Computed values

When ZnCdSn$_{3}$O$_{8}$ [#8] is calculated with r2SCAN, the mean bond length at the Cd site for 5-fold coordination is 2.268 angstrom and the mean bond length at the Zn site for 5-fold coordination is 2.126 angstrom.

We ran r2SCAN on cadmium metastannate [#11] and found that its mean bond length at the Cd site for 5-fold coordination is 2.263 angstrom.